With binary-encounter-Bethe (BEB) theory on G0W0 levels//ωB97X-D3(BJ), we obtain for gaseous GeH3(tBu) (name: (tert-butyl)germane) (remark: not checked against measurements) an electron-impact ionization rate coefficient (Maxwellian electrons, kT = 2 eV) of 3.2e-16 m³/s, an electron-impact ionization rate coefficient (Maxwellian electrons, kT = 3 eV) of 3e-15 m³/s, an electron-impact ionization rate coefficient (Maxwellian electrons, kT = 5 eV) of 2.1e-14 m³/s and an electron-impact ionization rate coefficient (Maxwellian electrons, kT = 10 eV) of 1.2e-13 m³/s.
Calculations on gaseous NbF4(OtBu) (name: (tert-butoxo)tetrafluoroniobium) with binary-encounter-Bethe (BEB) theory on G0W0 levels//ωB97X-D3(BJ) (remark: not checked against measurements) yield an electron-impact ionization rate coefficient (Maxwellian electrons, kT = 2 eV) of 1.2e-16 m³/s, an electron-impact ionization rate coefficient (Maxwellian electrons, kT = 3 eV) of 1.6e-15 m³/s, an electron-impact ionization rate coefficient (Maxwellian electrons, kT = 5 eV) of 1.5e-14 m³/s and an electron-impact ionization rate coefficient (Maxwellian electrons, kT = 10 eV) of 1.1e-13 m³/s.
Calculations on gaseous VF3 (name: vanadium trifluoride) with binary-encounter-Bethe (BEB) theory on G0W0 levels//ωB97X-D3(BJ) (remark: not checked against measurements) yield an electron-impact ionization rate coefficient (Maxwellian electrons, kT = 2 eV) of 4.2e-17 m³/s, an electron-impact ionization rate coefficient (Maxwellian electrons, kT = 3 eV) of 5e-16 m³/s, an electron-impact ionization rate coefficient (Maxwellian electrons, kT = 5 eV) of 4.6e-15 m³/s and an electron-impact ionization rate coefficient (Maxwellian electrons, kT = 10 eV) of 3.2e-14 m³/s.
With binary-encounter-Bethe (BEB) theory on G0W0 levels//ωB97X-D3(BJ), we obtain for gaseous YHEt2 (name: diethylhydridoyttrium) (remark: not checked against measurements) an electron-impact ionization rate coefficient (Maxwellian electrons, kT = 2 eV) of 1.1e-15 m³/s, an electron-impact ionization rate coefficient (Maxwellian electrons, kT = 3 eV) of 6.9e-15 m³/s, an electron-impact ionization rate coefficient (Maxwellian electrons, kT = 5 eV) of 3.5e-14 m³/s and an electron-impact ionization rate coefficient (Maxwellian electrons, kT = 10 eV) of 1.5e-13 m³/s.
With binary-encounter-Bethe (BEB) theory on G0W0 levels//ωB97X-D3(BJ), we obtain for gaseous Hf(NMe2)3(OMe) (name: tris(dimethylamido)(methoxo)hafnium) (remark: not checked against measurements) an electron-impact ionization rate coefficient (Maxwellian electrons, kT = 2 eV) of 1.5e-15 m³/s, an electron-impact ionization rate coefficient (Maxwellian electrons, kT = 3 eV) of 9.6e-15 m³/s, an electron-impact ionization rate coefficient (Maxwellian electrons, kT = 5 eV) of 5.5e-14 m³/s and an electron-impact ionization rate coefficient (Maxwellian electrons, kT = 10 eV) of 2.6e-13 m³/s.
With binary-encounter-Bethe (BEB) theory on G0W0 levels//ωB97X-D3(BJ), we obtain for gaseous SiCl2(thf) (name: dichloro(tetrahydrofuran)silicon) (remark: not checked against measurements) an electron-impact ionization rate coefficient (Maxwellian electrons, kT = 2 eV) of 7.5e-16 m³/s, an electron-impact ionization rate coefficient (Maxwellian electrons, kT = 3 eV) of 5.5e-15 m³/s, an electron-impact ionization rate coefficient (Maxwellian electrons, kT = 5 eV) of 3.3e-14 m³/s and an electron-impact ionization rate coefficient (Maxwellian electrons, kT = 10 eV) of 1.7e-13 m³/s.
Calculations on gaseous Sb(vinyl)3 (name: trivinylantimony) with binary-encounter-Bethe (BEB) theory on G0W0 levels//ωB97X-D3(BJ) (remark: not checked against measurements) yield an electron-impact ionization rate coefficient (Maxwellian electrons, kT = 2 eV) of 8.7e-16 m³/s, an electron-impact ionization rate coefficient (Maxwellian electrons, kT = 3 eV) of 6.1e-15 m³/s, an electron-impact ionization rate coefficient (Maxwellian electrons, kT = 5 eV) of 3.5e-14 m³/s and an electron-impact ionization rate coefficient (Maxwellian electrons, kT = 10 eV) of 1.6e-13 m³/s.
With binary-encounter-Bethe (BEB) theory on G0W0 levels//ωB97X-D3(BJ), we obtain for gaseous HCN (name: hydrogen cyanide) (remark: not checked against measurements) an electron-impact ionization rate coefficient (Maxwellian electrons, kT = 2 eV) of 2.5e-17 m³/s, an electron-impact ionization rate coefficient (Maxwellian electrons, kT = 3 eV) of 3.4e-16 m³/s, an electron-impact ionization rate coefficient (Maxwellian electrons, kT = 5 eV) of 3.1e-15 m³/s and an electron-impact ionization rate coefficient (Maxwellian electrons, kT = 10 eV) of 2e-14 m³/s.
With binary-encounter-Bethe (BEB) theory on Hartree-Fock orbitals with an ωB97M-V threshold, we obtain for gaseous P(NEt2)2(OH) (name: bis(diethylamino)(hydroxy)phosphine) (remark: not checked against measurements) an electron-impact ionization rate coefficient (Maxwellian electrons, kT = 2 eV) of 9.7e-16 m³/s, an electron-impact ionization rate coefficient (Maxwellian electrons, kT = 3 eV) of 6.3e-15 m³/s, an electron-impact ionization rate coefficient (Maxwellian electrons, kT = 5 eV) of 3.8e-14 m³/s and an electron-impact ionization rate coefficient (Maxwellian electrons, kT = 10 eV) of 2e-13 m³/s.
With binary-encounter-Bethe (BEB) theory on Hartree-Fock orbitals with an ωB97M-V threshold, we obtain for gaseous MoCl5(SMe) (name: pentachloro(methanethiolato)molybdenum) (remark: not checked against measurements; its ionization threshold is unsure; spin-contaminated) an electron-impact ionization rate coefficient (Maxwellian electrons, kT = 2 eV) of 4e-16 m³/s, an electron-impact ionization rate coefficient (Maxwellian electrons, kT = 3 eV) of 3.9e-15 m³/s, an electron-impact ionization rate coefficient (Maxwellian electrons, kT = 5 eV) of 2.9e-14 m³/s and an electron-impact ionization rate coefficient (Maxwellian electrons, kT = 10 eV) of 1.6e-13 m³/s.
Calculations on gaseous BMe2Cl (name: chlorodimethylborane) with binary-encounter-Bethe (BEB) theory on G0W0 levels//ωB97X-D3(BJ) (remark: not checked against measurements) yield an electron-impact ionization rate coefficient (Maxwellian electrons, kT = 2 eV) of 1.7e-16 m³/s, an electron-impact ionization rate coefficient (Maxwellian electrons, kT = 3 eV) of 1.7e-15 m³/s, an electron-impact ionization rate coefficient (Maxwellian electrons, kT = 5 eV) of 1.4e-14 m³/s and an electron-impact ionization rate coefficient (Maxwellian electrons, kT = 10 eV) of 7.8e-14 m³/s.
With binary-encounter-Bethe (BEB) theory on G0W0 levels//ωB97X-D3(BJ), we obtain for gaseous ZnF(acac) (name: (acetylacetonato)fluorozinc) (remark: not checked against measurements) an electron-impact ionization rate coefficient (Maxwellian electrons, kT = 2 eV) of 2.8e-16 m³/s, an electron-impact ionization rate coefficient (Maxwellian electrons, kT = 3 eV) of 2.5e-15 m³/s, an electron-impact ionization rate coefficient (Maxwellian electrons, kT = 5 eV) of 1.8e-14 m³/s and an electron-impact ionization rate coefficient (Maxwellian electrons, kT = 10 eV) of 1e-13 m³/s.
Calculations on gaseous GeH2(iPr) (name: dihydrido(isopropyl)germanium) with binary-encounter-Bethe (BEB) theory on G0W0 levels//ωB97X-D3(BJ) (remark: not checked against measurements) yield an electron-impact ionization rate coefficient (Maxwellian electrons, kT = 2 eV) of 5.3e-16 m³/s, an electron-impact ionization rate coefficient (Maxwellian electrons, kT = 3 eV) of 3.7e-15 m³/s, an electron-impact ionization rate coefficient (Maxwellian electrons, kT = 5 eV) of 2.2e-14 m³/s and an electron-impact ionization rate coefficient (Maxwellian electrons, kT = 10 eV) of 1e-13 m³/s.
With binary-encounter-Bethe (BEB) theory on G0W0 levels//ωB97X-D3(BJ), we obtain for gaseous BCl3 (name: boron trichloride) (remark: not checked against measurements) an electron-impact ionization rate coefficient (Maxwellian electrons, kT = 2 eV) of 1.5e-16 m³/s, an electron-impact ionization rate coefficient (Maxwellian electrons, kT = 3 eV) of 1.6e-15 m³/s, an electron-impact ionization rate coefficient (Maxwellian electrons, kT = 5 eV) of 1.3e-14 m³/s and an electron-impact ionization rate coefficient (Maxwellian electrons, kT = 10 eV) of 7.6e-14 m³/s.
With binary-encounter-Bethe (BEB) theory on G0W0 levels//ωB97X-D3(BJ), we obtain for gaseous Sc(OH) (name: hydroxoscandium) (remark: not checked against measurements; spin-contaminated) an electron-impact ionization rate coefficient (Maxwellian electrons, kT = 2 eV) of 2.1e-15 m³/s, an electron-impact ionization rate coefficient (Maxwellian electrons, kT = 3 eV) of 7.9e-15 m³/s, an electron-impact ionization rate coefficient (Maxwellian electrons, kT = 5 eV) of 2.7e-14 m³/s and an electron-impact ionization rate coefficient (Maxwellian electrons, kT = 10 eV) of 8.2e-14 m³/s.
Calculations on gaseous (CF3)2C=CH2 (name: hexafluoroisobutene) with binary-encounter-Bethe (BEB) theory on G0W0 levels//ωB97X-D3(BJ) (remark: not checked against measurements) yield an electron-impact ionization rate coefficient (Maxwellian electrons, kT = 2 eV) of 5e-17 m³/s, an electron-impact ionization rate coefficient (Maxwellian electrons, kT = 3 eV) of 7e-16 m³/s, an electron-impact ionization rate coefficient (Maxwellian electrons, kT = 5 eV) of 7.3e-15 m³/s and an electron-impact ionization rate coefficient (Maxwellian electrons, kT = 10 eV) of 5.7e-14 m³/s.